At the r2SCAN (on a learned potential's structures, which DFT didn't relax again where its forces were small, with any size correction from that potential's own relaxations) level, Rb2Zn3O4 (space group C2/c, no. 15) shows a Zn migration energy E_m (vacancy mechanism) of 0.90 eV.